At the RPBE level, the (0001) face of Ba3Li2P2 (space group R-3m, no. 166) shows an adsorption energy of intact N2 (RPBE) of -0.51 eV.

At the RPBE level, the (11-21) face of GeOsSc (space group P-62m, no. 189) shows an adsorption energy of intact N2 (RPBE) of -0.42 eV.